First-principles data

With r2SCAN+rVV10, we obtain for a surface Zn atom (bonded to 3 O, and to O of the adsorbate; 0.8 Å below the adsorbate-free surface's top heavy atom) beside intact adsorbed MoO2Cl2 on amorphous InGaZnO4 with 6.9 OH per nm² (coverage 0.86 per nm²) (remark: one small patch, and a learned potential made the glass; the surface is metastable, as it has a lower form; partly dissociated, with a bond stretched by over 18%; at best metastable, as a reacted form is lower; a bond of the surface opens) a length of the shortest zinc–oxygen bond of 1.89 angstrom, a largest bonded Zn–O distance of 2.02 angstrom and a Zn–O bond length to the adsorbate of 2.19 angstrom.
Calculations on a surface Zn atom (bonded to 4 O, and to O of the adsorbate; 1.1 Å below the adsorbate-free surface's top heavy atom) beside intact adsorbed MoO2Cl2 on hydroxylated wurtzite ZnO(0001) surface with 5.6 OH per nm² in bridge sites (adsorption density 0.92 nm⁻²) with r2SCAN+rVV10 (remark: the slab has an unscreened polarization field; partly dissociated, with a bond stretched by over 18%; a bond of the surface opens) yield a length of the shortest zinc–oxygen bond of 1.98 angstrom, a largest bonded Zn–O distance of 2.21 angstrom and a Zn–O bond length to the adsorbate of 2.07 angstrom.